Compound  Space group  Method  Result
PbBiO(PO4)  P-1  r²SCAN  electron effective mass m$_{n}$* (density of states) 0.91 m0; N$_{C}$ (300 K) 2.2e+19 cm⁻³; energy offset of the second conduction band from the first 0.39 eV; effective mass of holes 3.4 m0; valence band DOS mass 5.4 m0; VB effective density of states at 300 K 3.1e+20 cm⁻³
C$_{5}$H$_{6}$FN$_{3}$O$_{3}$  P2$_{1}$/m, #11  r²SCAN+rVV10  a-axis electron effective mass 2.4 m0; conduction-band effective mass along b 5.1 m0; electron mass parallel to the c-axis 18 m0
ZnY$_{2}$Si  P2$_{1}$/m, #11  r²SCAN  saturation magnetization 0.080 T; degree of spin polarisation at the Fermi energy 23 %
WTaSi$_{4}$  C2/m, #12  r²SCAN  d$_{NN}$(Si–Si) 2.62 Å; distance between the nearest tungsten and silicon atoms 2.63 Å; distance between the nearest tantalum and silicon atoms 2.66 Å